At the r2SCAN ΔSCF on r2SCAN+rVV10 geometries level, a Cl atom (in Cl3Zr; bonded to Zr) of reacted ZrCl4 (split into Cl3F2Zr (with F2 from the slab, on O and Zn) and Cl (on Zn)) on fluorinated wurtzite ZnO(10-10) slab, 11.9 F per nm² (coverage 0.75 × 10¹⁴ cm⁻²) (remark: its lab check passed, but had no case like this; the surface is metastable, as it has a lower form; other products may be lower) shows a core-level Cl 2p3/2 binding energy (from the vacuum level of the adsorbate-free surface, calibrated to one measured line) of 205.15 eV.